| Formula | Symmetry | Method | Result |
|---|---|---|---|
| RbScAl4CTeSe5 | Cm | evGW0 from r²SCAN | minimum vertical QP gap in eigenvalue-only self-consistent GW with fixed W (evGW0) 2.75 eV |
| Sr2PdSe | I41/amd | r²SCAN | theoretical VBM–CBM gap 1.36 eV |
| Zr-Fe-Ni compound ZrFe24Ni23 | Fmmm | GGA-PBEsol | ρ_calc 8.77 g/cm^3; energy relative to competing phases 59 meV atom⁻¹; density of states at the Fermi level 0.68 per eV per atom |
| Ga4(OH)8Cl3F | P1 | r²SCAN | bulk modulus 48 GPa |
| Li5BiMgSn5O16 | C2221 | r²SCAN | bulk modulus 91 GPa |
| Mo2O5(TeO3) | P-1 | r²SCAN+rVV10 | ρ_calc 4.91 g/cm^3; energy relative to competing phases 70 meV atom⁻¹; E_coh per atom 5.15 eV atom⁻¹ |
| Sr3InN3 (strontium indium nitride) | P63/m | r²SCANh | theoretical smallest valence-to-conduction band separation at the same k-point 1.31 eV; theoretical band gap with SOC 1.18 eV; ρ_calc 4.90 g/cm^3; energy relative to competing phases 76 meV atom⁻¹ |
| RbAcS2 (rubidium actinium sulfide) | R-3m | HSE06 | theoretical smallest valence-to-conduction band separation at the same k-point 3.87 eV; theoretical band gap with SOC 3.66 eV |